Simulation summary

crystal & symmetry & system & theory & remark & result \\
\hline
Si4Sn3Ge & P-43m & Ga_Si defect, 25% Ga substitution & DFT (LDA) & - & N(E) within ~0.4 eV of EF 0.316 states/eV per atom \\
In2AlGa3P4As2 & C2 & - & DFT-PBEsol & - & electron band mass 0.08 m_0 \\
LaRh2CoB & P4/mmm & neutral Vac_Rh defect, pure-element reservoirs, 30-atom supercell & DFT-HSE06 & doubtful: it includes the strain energy of another functional's geometry & energy of formation 1.3 eV \\
Ti2AlC MAX phase & P63/mmc & V substituting for Al, 1 in 8 & optB86b-vdW & doubtful: it includes the strain energy of another functional's geometry & substitution energy E_sub 2.1 eV \\
LiPb5Cd2Te8 & P1 & close pair & DFT (LDA) & doubtful: it includes the strain energy of another functional's geometry & pair association energy (negative favors association) 0.155 eV \\
Pb2HgF6 & Immm & (001) surface, 12.2 Å film & DFT-r2SCAN & - & calculated smallest direct gap 3.466 eV \\
Pb5Se4Te & I4/mmm & - & PET-OMat-S (machine-learned potential) & without LO-TO splitting & highest phonon wavenumber at q = 0 (without LO–TO splitting) 133 cm^-1 \\
AuCu5Sn4Bi2 & P3m1 & Sb_Bi defect (next to 6 Cu), substitution level 1/6 & optPBE-vdW & - & N(E) within ~0.4 eV of EF 0.415 states/eV per atom \\
LaSc2NO2 & P-3m1 & - & DFT-r2SCAN & - & N(E) within ~0.4 eV of EF 0.234 states/eV per atom \\
Sn2Ge5Se3Te4 & P1 & neutral Se vacancy (4-fold site), 28-atom cell, from the pure elements & DFT-PBEsol & - & energy of formation 1.7 eV \\
hexagonal Ta2N & P-31m & Li_Ta defect, substitution level 1/18 & DFT-r2SCAN & - & N(E) within ~0.4 eV of EF 0.300 states/eV per atom \\
La3Cu3Sb4 & I-43d & Ge_Sb defect, 6.25% Ge substitution & DFT-HSE06 & - & calculated HOMO-LUMO gap 0.000 eV \\
Mg7ZnO8 & Pmmm & N substituting for O (site 1 of 4), 1 in 16 & WC & - & total spin moment per cell 1 Bohr magnetons; maximum atom-resolved spin moment 0.680 Bohr magnetons \\
(10-10) Ca3PdIn3Sn2 surface & P-62m & 19.6 Å thin film & rev-vdW-DF2 & doubtful & N(E) within ~0.2 eV of EF 0.467 states/eV per atom \\
NiAgIn2 & Imm2 & (010) surface, 8.6 Å film & HISS & doubtful: the cells may differ in a second way, such as a distortion that only some of them made, so their differences needn't come from the stated change & N(E) within ~0.2 eV of EF 0.367 states/eV per atom \\
Zr3SSe3Te2 & P3m1 & As_Te defect (site 1 of 2), substitution level 1/8 & MS-PBEl & doubtful: it includes the strain energy of another functional's geometry & substitution energy E_sub 1.1 eV \\
Sc3Ru2Al & P4/mmm & (110) surface, 6.9 Å film & DFT-r2SCAN & - & N(E) within ~0.2 eV of EF 0.780 states/eV per atom \\
Co2PtNi2 & - & (110) film, slab thickness of about 7 Å, surface indexed in the ordered cell & DFT-HSE06 & - & calculated band gap 0.0 eV \\
(100) Rb2CaCl2I2 surface & I4/mmm & 8.0 Å thin film & HSEsol & - & calculated smallest direct gap 4.413 eV \\
La2Au3Zn4Ga & P-4m2 & neutral Au vacancy (4-fold site), 30-atom cell & r2SCAN+SOC & - & N(E) within ~0.4 eV of EF 0.557 states/eV per atom \\
(100) SrTe2 surface & I4/mcm & 13.8 Å thin film & mBEEF & doubtful: it includes the strain energy of another functional's geometry & specific surface energy 0.4 J/m² \\
(100) Sr2GdO4 surface & Pbam & 15.3 Å thin film & DFT-HSE06 & - & net magnetization 0.9 μ_B/atom \\
In2TeSe & Cm & sheet, 1 layer thick & rVV10 & - & ΔHf -0.2 eV atom⁻¹ \\
TiMnGe & Ima2 & - & DFT (LDA) & - & N(E) within ~0.4 eV of EF 0.804 states/eV per atom; spin polarisation near the Fermi level -29.96 %; maximum atom-resolved spin moment 1.706 Bohr magnetons \\